DFT results

intermetallic Y3PdCd2 in #123 | PBEsol | mean atomic volume: 23 A^3/atom
intermetallic TiPt3Ag2 in #65 | BEEF-vdW | mean atomic volume: 16 A^3/atom